Q: What does PET-OMat-S (machine-learned potential) give for Ge3PbSSeTe2 (Pm, No. 6) (remark: doubtful: it includes the strain energy of another functional's geometry)?
A: The energy of mixing from PbGe3SSe3 and PbGe3STe3 in the Pm structure is -12.48 meV/atom.